First-principles data

[rev-vdW-DF2//r2SCAN+rVV10] SrF2(111), reaction Sr(CO)2* + 2 F* → Sr vacancy + SrF2(CO)2(g) at a top Sr atom (originally bonded to 7 F), 1.29 nm² cell (remark: not checked against measurements; a state may be metastable): energy change on desorption of the etch product = 4.17 eV
[rev-vdW-DF2//r2SCAN+rVV10] fivefold-coordinated site on GaF₃(011̄2), reaction Ga(tfac)2* + F* → Ga vacancy + GaF(tfac)2(g) (tfac = trifluoroacetylacetonate) at a top Ga atom (originally bonded to 5 F), 2.01 nm² cell (remark: not checked against measurements; a state may be metastable): energy change on desorption of the etch product = 3.17 eV
[rev-vdW-DF2//r2SCAN+rVV10] MnCl₂(101̄4), reaction Mn(NMe3)2* + 2 Cl* → Mn vacancy + MnCl2(NMe3)2(g) at a top Mn atom (originally bonded to 5 Cl), 1.58 nm² cell (remark: not checked against measurements; a state may be metastable): energy change on desorption of the etch product = 1.64 eV